Calculated properties

When a surface Ru atom (bonded to 9 Ru, and to Cl of the adsorbate; 1.2 Å below the adsorbate-free surface's top heavy atom; one of 2 alike) beside reacted SOCl2 (split into OS (on Ru) and 2 × Cl (on Ru)) on (0001) face of ruthenium with 25% of its hcp hollows filled by oxygen in a 2×2 superstructure (θ = 0.99 nm⁻²) is calculated with r2SCAN on r2SCAN+rVV10 geometries (remark: other products may be lower), the ground-state q$_{Bader}$(Ru) is 0.12 e, the net Bader charge of the core-ionized ruthenium atom, core-hole charge included is -0.18 e and the range of initial-state Ru 3d5/2 core-level shifts among like atoms (max − min) is 0.15 eV.
We ran r2SCAN+rVV10 on Rh adatom on free-standing graphene with a divacancy having 4 edge C atoms substituted by O (remark: this method missed its lab check) and found that its E$_{ads}$ at the most favorable site, referenced to the isolated atom, positive for binding is 2.12 eV, its energy at the penetration transition state, referenced to the free atom is -0.17 eV, its energy of the Rh atom at its global minimum site, bulk Rh as reference is 3.67 eV, its saddle-point energy for Rh permeation through the sheet, relative to bulk Rh is 5.61 eV, its relative energy of the deepest site (zero: adatom on pristine sheet) is -0.72 eV and its transition-state energy for passing through the sheet, relative to an adatom on the pristine sheet is 1.22 eV.
When the gas-phase reaction GeCl3Br → GeCl3 + Br is calculated with a collision-limit estimate on PBE0-D3(BJ) (remark: not checked against measurements), the common logarithm of an upper bound on the high-pressure-limit rate constant in s⁻¹ at 200 °C is -16.5, the common logarithm of an upper bound on the high-pressure-limit rate constant in s⁻¹ at 300 °C is -10.7 and the common logarithm of an upper bound on the high-pressure-limit rate constant in s⁻¹ at 400 °C is -6.6.
When the Al adatom on the Al/Ni-terminated (211) surface of CsCl-type NiAl (ideal bulk-truncated surface) is calculated with r2SCAN + transition-state theory with r2SCAN vibrations (remark: this method missed its lab check on pure metals' adatoms), the log10 of the surface-defect hopping diffusivity in cm²/s at 300 °C, parallel to [01$\bar{1}$] is -13.4, the lg(δD) for surface mass transport parallel to [01$\bar{1}$], δD in cm³/s, T = 100 °C, stoichiometric crystal is -30.7, the lg(δD) for surface mass transport parallel to [01$\bar{1}$], δD in cm³/s, T = 300 °C, stoichiometric crystal is -23.2 and the lg(δD) for surface mass transport parallel to [01$\bar{1}$], δD in cm³/s, T = 400 °C, stoichiometric crystal is -21.1.